First-principles data

compound  theory  interface separation work (W_sep) [J m⁻²]  minimum atom–atom separation across the interface [Å]  interface dipole [eV]
I-42d CdGeAs2(100) on I-42d CdSnP2(100), fit 3  r²SCAN+rVV10  1.67  2.35  -0.06